Relaxed structures from a DFT study of the reaction N-SiH2(NEt2)* + NH3 + NH3 → N-SiH2(NH2)* + HNEt2 + NH3 (co-reactant's ligand exchange; following N-H* + SiH2(NEt2)2 → N-SiH2(NEt2)* + HNEt2; the grafted Si is bonded to one NH of the surface) on β-Si3N4(0001) with 6.0 NH2 and 6.0 NH per nm²

They can include metastable forms, forms that only their symmetry keeps from distorting, and reference structures, such as a clean host or a free molecule. Many lattices were held, and may come from another functional. Learned potentials proposed many of the starting structures, and made any amorphous part.

A slab (4 C, 62 H, 72 N and 46 Si atoms), relaxed in r2SCAN+rVV10 with the first 60 atoms held:
184
Lattice="13.1581 0 0 -6.5791 11.3953 0 0 0 27.5" pbc="T T F"
H 10.907 0.976 6
H 6.859 1.361 6
H 1.971 1.461 6
H 4.328 4.775 6
H 0.28 5.159 6
H 8.55 5.26 6
H -2.251 8.573 6
H 6.859 8.958 6
H 1.971 9.058 6
H 4.546 1.866 6.36
H -0.657 2.727 6.36
H 9.269 3.005 6.359
H -2.033 5.664 6.36
H 5.922 6.525 6.36
H 2.689 6.803 6.359
H 4.546 9.463 6.36
H -0.657 10.323 6.36
H -3.89 10.602 6.359
N 8.772 0 7.197
Si 10.487 0.212 7.197
Si 7.731 1.379 7.197
Si 1.52 2.207 7.197
N -0.203 2.392 7.197
N 4.609 2.426 7.197
N 8.752 2.779 7.197
N 2.193 3.798 7.197
Si 3.908 4.011 7.197
Si 1.152 5.177 7.197
Si 8.099 6.006 7.197
N -1.97 6.225 7.197
N 6.376 6.191 7.197
N 2.173 6.577 7.197
N -4.386 7.597 7.197
Si -2.672 7.809 7.197
Si 7.731 8.975 7.197
Si 1.52 9.804 7.197
N -0.203 9.989 7.197
N 4.609 10.023 7.197
N -4.406 10.375 7.197
N 4.386 0 8.649
N 10.985 1.02 8.649
N 1.97 1.372 8.649
N 6.783 1.406 8.649
Si 5.059 1.591 8.649
Si -1.152 2.42 8.649
Si 9.251 3.586 8.649
N -2.193 3.799 8.649
N 4.406 4.818 8.649
N 0.203 5.205 8.649
N 8.549 5.171 8.649
Si -1.52 5.389 8.649
Si 5.427 6.218 8.649
Si 2.672 7.384 8.649
N 4.386 7.597 8.649
N -2.173 8.617 8.649
N 1.97 8.969 8.649
N 6.782 9.003 8.649
Si 5.059 9.188 8.649
Si -1.152 10.017 8.649
Si -3.908 11.183 8.649
N 8.774 0 10.131
Si 10.493 0.201 10.103
Si 7.74 1.389 10.101
Si 1.504 2.209 10.101
N -0.22 2.391 10.094
N 4.62 2.415 10.092
N 8.76 2.793 10.094
N 2.194 3.799 10.133
Si 3.915 3.998 10.102
Si 1.16 5.19 10.101
Si 8.084 6.004 10.103
N -1.962 6.21 10.094
N 6.359 6.19 10.096
N 2.18 6.592 10.094
N -4.386 7.594 10.133
Si -2.664 7.796 10.1
Si 7.739 8.985 10.099
Si 1.508 9.803 10.108
N -0.218 9.988 10.089
N 4.62 10.011 10.096
N -4.4 10.387 10.091
Si -1.166 10.01 11.545
Si -3.908 11.202 11.545
N 4.385 0.004 11.629
N 10.99 0.999 11.559
N 1.947 1.373 11.554
N 6.8 1.42 11.555
Si 5.081 1.586 11.55
Si -1.165 2.406 11.556
Si 9.245 3.597 11.558
N 10.963 3.797 11.647
N 4.416 4.797 11.559
N 0.215 5.211 11.555
N 8.525 5.171 11.56
Si -1.504 5.382 11.554
Si 5.413 6.207 11.556
Si 2.664 7.406 11.556
N 4.386 7.598 11.647
N -2.168 8.6 11.553
N 1.948 8.977 11.567
N 6.798 9.014 11.557
Si 5.076 9.182 11.553
N -0.157 2.429 12.937
N 4.559 2.443 12.931
N 8.762 2.711 12.938
N -2.021 6.247 12.935
N 6.418 6.224 12.942
N 2.187 6.496 12.914
N -0.171 10.041 12.921
N 4.574 10.049 12.935
N -4.384 10.321 12.927
Si 10.477 0.223 13.027
Si 7.73 1.349 13.018
Si 1.536 2.203 13.018
Si 3.897 4.016 13.015
Si 1.149 5.151 13.015
Si 8.114 6.008 13.021
Si -2.679 7.823 13.015
Si 7.739 8.968 13.008
Si 1.517 9.8 13.049
N 2.195 3.788 13.185
N -4.386 7.597 13.187
N 2.198 11.38 13.19
H 4.144 1.808 13.614
H 9.522 2.657 13.619
H -0.488 3.117 13.616
H -2.446 5.614 13.615
H 6.057 6.872 13.64
H -3.622 10.271 13.606
H -0.517 10.712 13.607
H 2.872 6.553 13.664
H 4.286 9.423 13.682
N 10.931 1.133 14.426
N 6.722 1.295 14.42
N 2.093 1.364 14.425
N 0.151 5.106 14.426
N 8.672 5.17 14.424
H 1.249 8.01 14.371
N -2.23 8.721 14.424
N 6.765 8.979 14.449
H 1.793 0.405 14.537
H 11.913 1.372 14.494
H 8.385 4.206 14.536
N 4.372 4.867 14.454
H 5.372 5.012 14.549
H -0.533 5.847 14.513
H -1.247 8.941 14.534
N 1.781 8.873 14.471
H 6.063 2.05 14.554
H 6.196 9.813 14.557
H 10.61 0.678 15.274
H 7.211 1.06 15.273
H 1.984 1.889 15.283
H 4.002 4.417 15.284
H 0.675 5.001 15.287
H 8.594 5.689 15.289
H -2.622 8.359 15.284
H 7.334 8.842 15.278
H 5.09 8.163 15.49
H 3.496 10.082 15.659
H 4.156 6.831 15.777
Si 2.782 8.761 15.887
N 4.261 7.824 15.973
H 0.123 10.24 16.057
H 1.959 7.628 16.515
H 9.087 0.223 16.93
C -0.101 10.41 17.114
H 6.61 0.079 17.33
H -1.154 10.173 17.28
H 4.756 10.581 17.439
N 2.218 9.692 17.694
H 0.542 8.482 17.827
C 2.699 11.078 17.864
C 0.776 9.538 17.992
H 4.275 7.614 18.104
H 11.11 0.749 18.246
C 4.178 11.111 18.199
H 2.734 9.084 18.356
H 8.699 0.177 18.656
N 3.94 7.705 19.071
H 0.605 9.761 19.054
H 4.368 10.637 19.166
H 3.517 6.819 19.325
H 4.75 7.827 19.67

A slab (4 C, 62 H, 72 N and 46 Si atoms), relaxed in r2SCAN+rVV10 with the first 60 atoms held:
184
Lattice="13.1581 0 0 -6.5791 11.3953 0 0 0 27.5" pbc="T T F"
H 10.907 0.976 6
H 6.859 1.361 6
H 1.971 1.461 6
H 4.328 4.775 6
H 0.28 5.159 6
H 8.55 5.26 6
H -2.251 8.573 6
H 6.859 8.958 6
H 1.971 9.058 6
H 4.546 1.866 6.36
H -0.657 2.727 6.36
H 9.269 3.005 6.359
H -2.033 5.664 6.36
H 5.922 6.525 6.36
H 2.689 6.803 6.359
H 4.546 9.463 6.36
H -0.657 10.323 6.36
H -3.89 10.602 6.359
N 8.772 0 7.197
Si 10.487 0.212 7.197
Si 7.731 1.379 7.197
Si 1.52 2.207 7.197
N -0.203 2.392 7.197
N 4.609 2.426 7.197
N 8.752 2.779 7.197
N 2.193 3.798 7.197
Si 3.908 4.011 7.197
Si 1.152 5.177 7.197
Si 8.099 6.006 7.197
N -1.97 6.225 7.197
N 6.376 6.191 7.197
N 2.173 6.577 7.197
N -4.386 7.597 7.197
Si -2.672 7.809 7.197
Si 7.731 8.975 7.197
Si 1.52 9.804 7.197
N -0.203 9.989 7.197
N 4.609 10.023 7.197
N -4.406 10.375 7.197
N 4.386 0 8.649
N 10.985 1.02 8.649
N 1.97 1.372 8.649
N 6.783 1.406 8.649
Si 5.059 1.591 8.649
Si -1.152 2.42 8.649
Si 9.251 3.586 8.649
N -2.193 3.799 8.649
N 4.406 4.818 8.649
N 0.203 5.205 8.649
N 8.549 5.171 8.649
Si -1.52 5.389 8.649
Si 5.427 6.218 8.649
Si 2.672 7.384 8.649
N 4.386 7.597 8.649
N -2.173 8.617 8.649
N 1.97 8.969 8.649
N 6.782 9.003 8.649
Si 5.059 9.188 8.649
Si -1.152 10.017 8.649
Si -3.908 11.183 8.649
Si 10.492 0.201 10.101
Si 7.738 1.39 10.104
Si 1.505 2.208 10.102
N -0.219 2.393 10.093
N 4.618 2.414 10.094
N 8.761 2.792 10.094
N 2.193 3.799 10.133
Si 3.914 3.998 10.101
Si 1.159 5.189 10.101
Si 8.086 6.005 10.103
N -1.963 6.211 10.094
N 6.36 6.191 10.095
N 2.182 6.59 10.093
N -4.386 7.596 10.134
Si -2.664 7.797 10.102
Si 7.739 8.987 10.101
Si 1.504 9.803 10.103
N -0.22 9.988 10.092
N 4.618 10.01 10.093
N -4.4 10.389 10.093
N 2.193 11.393 10.129
N 4.385 0.002 11.64
N 10.994 1 11.553
N 1.949 1.374 11.555
N 6.798 1.423 11.556
Si 5.081 1.587 11.554
Si -1.164 2.408 11.555
Si 9.243 3.599 11.559
N 10.963 3.798 11.647
N 4.412 4.802 11.556
N 0.214 5.221 11.555
N 8.528 5.174 11.559
Si -1.507 5.385 11.556
Si 5.417 6.208 11.555
Si 2.667 7.401 11.552
N 4.386 7.599 11.649
N -2.169 8.6 11.556
N 1.945 8.969 11.559
N 6.795 9.017 11.557
Si 5.076 9.185 11.551
Si -1.165 10.008 11.552
Si -3.91 11.2 11.553
N -0.155 2.424 12.934
N 4.556 2.449 12.932
N 8.752 2.722 12.94
N 6.421 6.227 12.939
N -2.021 6.251 12.937
N 2.193 6.504 12.934
N -0.164 10.027 12.932
N 4.564 10.051 12.934
N -4.398 10.321 12.936
Si 10.474 0.232 13.018
Si 7.718 1.36 13.034
Si 1.537 2.205 13.018
Si 3.898 4.019 13.014
Si 1.143 5.152 13.015
Si 8.115 6.007 13.023
Si -2.68 7.826 13.021
Si 7.728 8.962 13.015
Si 1.527 9.816 13.021
N 2.194 3.794 13.183
N -4.388 7.598 13.188
N 2.196 11.393 13.171
H 4.139 1.814 13.614
H 9.509 2.679 13.624
H -0.499 3.098 13.619
H -2.437 5.617 13.621
H 2.975 6.412 13.587
H 6.074 6.895 13.627
H 4.165 9.403 13.61
H -3.633 10.267 13.612
H -0.494 10.723 13.605
H 1.786 7.919 14.249
N 10.924 1.134 14.417
N 6.716 1.278 14.415
N 2.101 1.373 14.422
N 4.341 4.923 14.426
N 0.143 5.096 14.421
N 8.668 5.173 14.43
N -2.237 8.732 14.425
N 1.977 8.911 14.415
N 6.725 8.941 14.441
H 11.903 1.349 14.545
H 6.015 1.992 14.546
H 5.329 5.108 14.55
H -1.256 8.951 14.549
H 6.128 9.758 14.525
H 1.811 0.414 14.552
H 8.363 4.217 14.563
H -0.523 5.845 14.555
H 10.487 0.822 15.275
H 7.074 0.924 15.304
H 2.057 1.899 15.284
H 3.928 4.565 15.278
H 0.631 4.872 15.278
H 8.615 5.704 15.289
H -2.656 8.405 15.286
H 7.28 8.827 15.283
H 4.775 0.172 16.027
H 4.707 8.533 15.976
Si 2.456 9.309 16.002
H 2.702 10.763 16.041
H 8.839 2.375 16.208
N 3.888 8.517 16.579
H 3.769 7.571 16.917
C 4.638 0.55 17.044
H 4.502 1.635 16.983
H 1.43 8.927 17.012
H 6.53 2.693 17.067
C 8.663 2.569 17.27
H 3.712 0.127 17.447
N 7.088 0.712 17.433
H 8.817 3.636 17.453
C 7.263 2.139 17.667
H 9.414 2.015 17.842
C 5.821 0.182 17.929
H 7.855 0.219 17.895
H -0.661 10.487 17.965
H 3.496 10.028 18.53
H 7.069 2.407 18.725
H 5.621 0.52 18.965
N 2.909 10.606 19.13
H 3.533 11.183 19.686
H 2.454 9.971 19.777

A slab (4 C, 62 H, 72 N and 46 Si atoms), relaxed in r2SCAN+rVV10 with the first 60 atoms held:
184
Lattice="13.1581 0 0 -6.5791 11.3953 0 0 0 27.5" pbc="T T F"
H 10.907 0.976 6
H 6.859 1.361 6
H 1.971 1.461 6
H 4.328 4.775 6
H 0.28 5.159 6
H 8.55 5.26 6
H -2.251 8.573 6
H 6.859 8.958 6
H 1.971 9.058 6
H 4.546 1.866 6.36
H -0.657 2.727 6.36
H 9.269 3.005 6.359
H -2.033 5.664 6.36
H 5.922 6.525 6.36
H 2.689 6.803 6.359
H 4.546 9.463 6.36
H -0.657 10.323 6.36
H -3.89 10.602 6.359
N 8.772 0 7.197
Si 10.487 0.212 7.197
Si 7.731 1.379 7.197
Si 1.52 2.207 7.197
N -0.203 2.392 7.197
N 4.609 2.426 7.197
N 8.752 2.779 7.197
N 2.193 3.798 7.197
Si 3.908 4.011 7.197
Si 1.152 5.177 7.197
Si 8.099 6.006 7.197
N -1.97 6.225 7.197
N 6.376 6.191 7.197
N 2.173 6.577 7.197
N -4.386 7.597 7.197
Si -2.672 7.809 7.197
Si 7.731 8.975 7.197
Si 1.52 9.804 7.197
N -0.203 9.989 7.197
N 4.609 10.023 7.197
N -4.406 10.375 7.197
N 4.386 0 8.649
N 10.985 1.02 8.649
N 1.97 1.372 8.649
N 6.783 1.406 8.649
Si 5.059 1.591 8.649
Si -1.152 2.42 8.649
Si 9.251 3.586 8.649
N -2.193 3.799 8.649
N 4.406 4.818 8.649
N 0.203 5.205 8.649
N 8.549 5.171 8.649
Si -1.52 5.389 8.649
Si 5.427 6.218 8.649
Si 2.672 7.384 8.649
N 4.386 7.597 8.649
N -2.173 8.617 8.649
N 1.97 8.969 8.649
N 6.782 9.003 8.649
Si 5.059 9.188 8.649
Si -1.152 10.017 8.649
Si -3.908 11.183 8.649
Si 10.493 0.199 10.101
Si 7.739 1.389 10.102
Si 1.505 2.208 10.101
N -0.22 2.392 10.094
N 4.62 2.415 10.095
N 8.76 2.791 10.094
N 2.191 3.799 10.13
Si 3.912 3.998 10.1
Si 1.158 5.189 10.101
Si 8.086 6.007 10.102
N -1.962 6.211 10.093
N 6.359 6.19 10.097
N 2.181 6.591 10.095
N -4.387 7.597 10.127
Si -2.666 7.797 10.1
Si 7.738 8.988 10.104
Si 1.504 9.803 10.102
N -0.219 9.987 10.093
N 4.617 10.008 10.095
N -4.399 10.39 10.091
N 2.193 11.392 10.133
Si -1.17 10.005 11.55
Si -3.909 11.201 11.548
N 4.388 0.004 11.637
N 10.991 1.001 11.554
N 1.954 1.378 11.554
N 6.799 1.419 11.557
Si 5.081 1.587 11.555
Si -1.165 2.409 11.555
Si 9.243 3.601 11.557
N 10.962 3.798 11.647
N 4.403 4.802 11.556
N 0.214 5.22 11.556
N 8.529 5.175 11.556
Si -1.509 5.385 11.556
Si 5.413 6.205 11.555
Si 2.667 7.4 11.554
N -2.17 8.598 11.552
N 1.942 8.969 11.562
N 6.799 9.021 11.56
Si 5.084 9.184 11.553
N 4.386 7.598 11.654
N -0.157 2.424 12.934
N 4.574 2.451 12.941
N 8.75 2.726 12.939
N 6.417 6.199 12.937
N -2.023 6.251 12.936
N 2.189 6.508 12.939
N -0.169 10.026 12.931
N 4.549 10.05 12.931
N -4.395 10.326 12.923
Si 10.472 0.234 13.018
Si 7.72 1.365 13.027
Si 1.535 2.201 13.02
Si 3.898 4.015 13.015
Si 1.142 5.151 13.017
Si 8.115 6.006 13.022
Si -2.692 7.823 13.015
Si 7.733 8.972 13.037
Si 1.519 9.817 13.018
N 2.194 3.792 13.184
N 8.763 7.594 13.168
N 2.192 11.393 13.186
H 4.172 1.816 13.631
H 9.504 2.685 13.627
H -0.498 3.099 13.62
H -2.444 5.621 13.621
H 2.974 6.411 13.587
H 4.149 9.408 13.61
H -3.657 10.306 13.627
H -0.518 10.701 13.612
H 6.017 6.751 13.69
H 1.785 7.922 14.286
N 10.914 1.145 14.417
N 6.74 1.273 14.439
N 2.084 1.362 14.428
N 4.331 4.915 14.436
N 0.142 5.097 14.423
N 8.668 5.183 14.436
N -2.245 8.716 14.422
N 1.951 8.92 14.432
H 1.763 0.408 14.546
H 11.897 1.345 14.545
H -0.54 5.836 14.538
N 6.847 9.072 14.5
H 6.025 9.663 14.473
H 6.096 2.023 14.644
H 8.358 4.228 14.562
H 5.319 5.058 14.608
H -1.256 8.859 14.575
H 6.682 8.243 15.067
H 10.491 0.798 15.27
H 7.228 0.934 15.26
H 1.98 1.887 15.287
H 3.869 4.568 15.268
H 0.635 4.909 15.286
H 8.535 5.725 15.282
H -2.716 8.422 15.268
H -0.356 10.189 15.828
Si 2.506 9.356 15.976
H 3.824 10.05 15.963
H 4.866 6.879 16.252
N 5.834 7.011 16.531
H 6.936 9.938 16.599
H 2.718 8.063 16.7
N 1.472 10.463 16.803
C 0.027 10.228 16.851
H 8.908 1.696 16.96
H 6.07 6.23 17.134
H 5.871 7.856 17.106
H 0.005 8.072 17.094
H 5.582 10.586 17.217
H -0.451 11.103 17.309
N 6.385 10.011 17.455
C -0.375 8.964 17.603
H 7.324 1.549 17.73
H -1.464 8.877 17.662
C 8.384 1.301 17.836
H 3.079 10.977 18.042
C 2.006 11.19 17.952
H 6.93 10.535 18.131
H 0.021 8.963 18.623
H 8.759 1.817 18.725
H 1.552 10.824 18.886

A slab (4 C, 62 H, 72 N and 46 Si atoms), relaxed in r2SCAN+rVV10 with the first 60 atoms held:
184
Lattice="13.1581 0 0 -6.5791 11.3953 0 0 0 27.5" pbc="T T F"
H 10.907 0.976 6
H 6.859 1.361 6
H 1.971 1.461 6
H 4.328 4.775 6
H 0.28 5.159 6
H 8.55 5.26 6
H -2.251 8.573 6
H 6.859 8.958 6
H 1.971 9.058 6
H 4.546 1.866 6.36
H -0.657 2.727 6.36
H 9.269 3.005 6.359
H -2.033 5.664 6.36
H 5.922 6.525 6.36
H 2.689 6.803 6.359
H 4.546 9.463 6.36
H -0.657 10.323 6.36
H -3.89 10.602 6.359
N 8.772 0 7.197
Si 10.487 0.212 7.197
Si 7.731 1.379 7.197
Si 1.52 2.207 7.197
N -0.203 2.392 7.197
N 4.609 2.426 7.197
N 8.752 2.779 7.197
N 2.193 3.798 7.197
Si 3.908 4.011 7.197
Si 1.152 5.177 7.197
Si 8.099 6.006 7.197
N -1.97 6.225 7.197
N 6.376 6.191 7.197
N 2.173 6.577 7.197
N -4.386 7.597 7.197
Si -2.672 7.809 7.197
Si 7.731 8.975 7.197
Si 1.52 9.804 7.197
N -0.203 9.989 7.197
N 4.609 10.023 7.197
N -4.406 10.375 7.197
N 4.386 0 8.649
N 10.985 1.02 8.649
N 1.97 1.372 8.649
N 6.783 1.406 8.649
Si 5.059 1.591 8.649
Si -1.152 2.42 8.649
Si 9.251 3.586 8.649
N -2.193 3.799 8.649
N 4.406 4.818 8.649
N 0.203 5.205 8.649
N 8.549 5.171 8.649
Si -1.52 5.389 8.649
Si 5.427 6.218 8.649
Si 2.672 7.384 8.649
N 4.386 7.597 8.649
N -2.173 8.617 8.649
N 1.97 8.969 8.649
N 6.782 9.003 8.649
Si 5.059 9.188 8.649
Si -1.152 10.017 8.649
Si -3.908 11.183 8.649
Si 10.493 0.198 10.1
Si 7.74 1.389 10.102
Si 1.505 2.208 10.1
N -0.22 2.392 10.094
N 4.62 2.415 10.095
N 8.76 2.791 10.094
N 2.191 3.8 10.129
Si 3.912 3.998 10.099
Si 1.157 5.19 10.102
Si 8.087 6.007 10.102
N -1.963 6.211 10.094
N 6.36 6.19 10.097
N 2.181 6.591 10.095
N -4.387 7.597 10.127
Si -2.667 7.797 10.1
Si 7.737 8.988 10.106
Si 1.504 9.802 10.103
N -0.219 9.987 10.093
N 4.617 10.008 10.095
N -4.399 10.39 10.092
N 2.194 11.392 10.132
Si -3.91 11.201 11.55
N 4.387 0.003 11.638
N 10.991 1 11.553
N 1.955 1.379 11.552
N 6.799 1.419 11.557
Si 5.081 1.586 11.554
Si -1.164 2.409 11.555
Si 9.243 3.602 11.556
N 10.963 3.798 11.647
N 4.403 4.803 11.554
N 0.214 5.221 11.557
N 8.531 5.176 11.555
Si -1.509 5.386 11.557
Si 5.414 6.205 11.554
Si 2.668 7.4 11.554
N -2.171 8.599 11.552
N 1.943 8.969 11.563
N 6.799 9.021 11.563
Si 5.084 9.185 11.555
Si -1.17 10.005 11.55
N 4.386 7.599 11.655
N -0.156 2.421 12.934
N 4.575 2.45 12.939
N 8.75 2.727 12.938
N 6.418 6.196 12.936
N -2.023 6.252 12.937
N 2.19 6.509 12.94
N -0.168 10.024 12.931
N 4.551 10.05 12.934
N -4.402 10.331 12.927
Si 10.473 0.235 13.018
Si 7.721 1.365 13.026
Si 1.537 2.202 13.017
Si 3.898 4.013 13.009
Si 1.143 5.152 13.016
Si 8.117 6.007 13.021
Si -2.693 7.826 13.016
Si 7.73 8.974 13.042
Si 1.52 9.817 13.019
N 2.194 3.793 13.18
N 8.763 7.597 13.168
N 2.193 11.393 13.185
H 4.17 1.815 13.628
H 9.506 2.684 13.624
H -0.498 3.092 13.622
H -2.445 5.624 13.623
H 2.976 6.41 13.586
H 4.142 9.408 13.608
H -3.667 10.318 13.634
H -0.519 10.696 13.614
H 6.016 6.735 13.696
H 1.806 7.924 14.292
N 10.912 1.153 14.412
N 6.744 1.272 14.442
N 2.095 1.375 14.427
N 4.335 4.909 14.432
N 0.143 5.097 14.423
N 8.673 5.184 14.435
N -2.247 8.72 14.422
N 1.96 8.924 14.433
H -0.541 5.833 14.536
N 6.85 9.062 14.513
H 6.019 9.642 14.494
H 1.762 0.431 14.58
H 11.895 1.345 14.551
H 8.366 4.226 14.551
H 5.327 5.035 14.598
H -1.259 8.866 14.579
H 6.098 2.017 14.656
H 6.698 8.217 15.06
H 10.474 0.828 15.265
H 7.224 0.908 15.257
H 2.035 1.928 15.273
H 3.877 4.554 15.264
H 0.636 4.911 15.286
H 8.513 5.721 15.279
H -2.719 8.424 15.267
H -0.464 10.312 15.887
Si 2.485 9.387 15.982
H 3.792 10.104 15.987
H 4.963 6.719 16.181
N 5.936 6.817 16.46
H 2.698 8.101 16.714
H 6.819 9.784 16.738
H 0.001 8.045 16.815
N 1.429 10.494 16.78
C -0.008 10.217 16.879
H 6.173 5.976 16.977
H 5.98 7.603 17.114
H 9.55 0.314 17.46
C -0.359 8.852 17.462
H 5.468 10.266 17.507
H -0.461 11.007 17.49
H -1.444 8.742 17.552
N 6.303 9.699 17.614
H 7.94 0.973 17.705
C 8.529 0.044 17.757
H 6.861 10.131 18.342
H 0.087 8.712 18.45
C 1.967 10.936 19.198
H 2.578 10.032 19.285
H 0.959 10.695 19.544
H 8.956 0.301 19.87

A slab (4 C, 62 H, 72 N and 46 Si atoms), relaxed in r2SCAN+rVV10 with the first 60 atoms held:
184
Lattice="13.1581 0 0 -6.5791 11.3953 0 0 0 27.5" pbc="T T F"
H 10.907 0.976 6
H 6.859 1.361 6
H 1.971 1.461 6
H 4.328 4.775 6
H 0.28 5.159 6
H 8.55 5.26 6
H -2.251 8.573 6
H 6.859 8.958 6
H 1.971 9.058 6
H 4.546 1.866 6.36
H -0.657 2.727 6.36
H 9.269 3.005 6.359
H -2.033 5.664 6.36
H 5.922 6.525 6.36
H 2.689 6.803 6.359
H 4.546 9.463 6.36
H -0.657 10.323 6.36
H -3.89 10.602 6.359
N 8.772 0 7.197
Si 10.487 0.212 7.197
Si 7.731 1.379 7.197
Si 1.52 2.207 7.197
N -0.203 2.392 7.197
N 4.609 2.426 7.197
N 8.752 2.779 7.197
N 2.193 3.798 7.197
Si 3.908 4.011 7.197
Si 1.152 5.177 7.197
Si 8.099 6.006 7.197
N -1.97 6.225 7.197
N 6.376 6.191 7.197
N 2.173 6.577 7.197
N -4.386 7.597 7.197
Si -2.672 7.809 7.197
Si 7.731 8.975 7.197
Si 1.52 9.804 7.197
N -0.203 9.989 7.197
N 4.609 10.023 7.197
N -4.406 10.375 7.197
N 4.386 0 8.649
N 10.985 1.02 8.649
N 1.97 1.372 8.649
N 6.783 1.406 8.649
Si 5.059 1.591 8.649
Si -1.152 2.42 8.649
Si 9.251 3.586 8.649
N -2.193 3.799 8.649
N 4.406 4.818 8.649
N 0.203 5.205 8.649
N 8.549 5.171 8.649
Si -1.52 5.389 8.649
Si 5.427 6.218 8.649
Si 2.672 7.384 8.649
N 4.386 7.597 8.649
N -2.173 8.617 8.649
N 1.97 8.969 8.649
N 6.782 9.003 8.649
Si 5.059 9.188 8.649
Si -1.152 10.017 8.649
Si -3.908 11.183 8.649
Si 10.492 0.201 10.1
Si 7.739 1.389 10.102
Si 1.506 2.208 10.102
N -0.219 2.392 10.094
N 4.619 2.413 10.096
N 8.76 2.79 10.093
N 2.193 3.799 10.133
Si 3.915 3.998 10.101
Si 1.158 5.19 10.102
Si 8.086 6.006 10.102
N -1.961 6.211 10.094
N 6.36 6.19 10.094
N 2.182 6.591 10.095
N -4.385 7.596 10.125
Si -2.665 7.796 10.1
Si 7.74 8.987 10.099
Si 1.505 9.803 10.103
N -0.219 9.988 10.093
N 4.615 10.01 10.093
N -4.399 10.39 10.094
N 2.193 11.393 10.133
N 4.383 0.002 11.644
N 10.99 1.003 11.553
N 1.952 1.377 11.556
N 6.798 1.417 11.557
Si 5.079 1.586 11.557
Si -1.164 2.409 11.555
Si 9.244 3.601 11.555
N 10.964 3.798 11.646
N 4.411 4.802 11.556
N 0.215 5.222 11.558
N 8.53 5.173 11.554
Si -1.507 5.385 11.557
Si 5.419 6.207 11.556
Si 2.671 7.401 11.554
N 4.388 7.6 11.65
N -2.169 8.6 11.552
N 1.945 8.969 11.563
N 6.796 9.018 11.551
Si 5.08 9.186 11.551
Si -1.168 10.006 11.551
Si -3.913 11.199 11.556
N -0.156 2.425 12.936
N 4.573 2.451 12.941
N 8.751 2.726 12.937
N -2.021 6.249 12.938
N 6.421 6.218 12.938
N 2.194 6.511 12.94
N -0.166 10.028 12.93
N 4.573 10.061 12.931
N -4.409 10.326 12.94
Si 10.477 0.235 13.019
Si 7.724 1.365 13.025
Si 1.538 2.208 13.019
Si 3.902 4.019 13.016
Si 1.146 5.156 13.018
Si 8.118 6.004 13.021
Si -2.689 7.822 13.013
Si 7.723 8.959 13.016
Si 1.523 9.816 13.02
N 2.197 3.796 13.184
N 8.767 7.598 13.157
N 2.196 11.392 13.186
H 4.169 1.818 13.632
H 9.504 2.688 13.625
H -0.495 3.106 13.617
H -2.456 5.623 13.619
H 2.983 6.407 13.585
H 6.09 6.914 13.609
H 4.247 9.42 13.649
H -3.648 10.27 13.62
H -0.513 10.704 13.612
H 1.809 7.918 14.282
N 10.911 1.153 14.415
N 6.746 1.277 14.44
N 2.095 1.374 14.428
N 4.349 4.933 14.418
N 0.145 5.099 14.423
N 8.679 5.196 14.437
N -2.249 8.719 14.424
N 1.949 8.919 14.434
N 6.73 8.881 14.425
H 1.796 0.414 14.541
H 5.338 5.124 14.518
H -0.546 5.83 14.532
H 11.889 1.368 14.554
H 6.105 2.029 14.647
H 8.376 4.238 14.562
H -1.26 8.88 14.563
H 6.116 9.657 14.627
H 10.464 0.848 15.269
H 7.235 0.934 15.259
H 2.004 1.901 15.287
H 3.944 4.593 15.282
H 0.643 4.927 15.287
H 8.521 5.748 15.277
H -2.686 8.37 15.269
H 7.191 8.518 15.252
H -0.417 10.357 15.886
Si 2.502 9.37 15.971
H 3.819 10.075 15.961
H 6.37 6.488 16.406
H 2.715 8.089 16.711
H -0.011 8.088 16.827
N 1.48 10.502 16.779
N 7.191 6.826 16.902
C 0.037 10.259 16.879
H 5.412 9.824 17.121
H 6.926 10.414 17.13
H 6.912 7.708 17.339
H 9.637 0.273 17.457
C -0.35 8.907 17.47
H -0.397 11.065 17.484
H -1.438 8.828 17.557
N 6.295 9.793 17.627
H 8.045 0.969 17.73
H 7.364 6.164 17.652
C 8.613 0.026 17.762
H 0.089 8.759 18.46
H 6.123 10.217 18.533
C 2.058 10.898 19.197
H 2.631 9.968 19.259
H 1.048 10.693 19.562
H 9.092 0.236 19.87
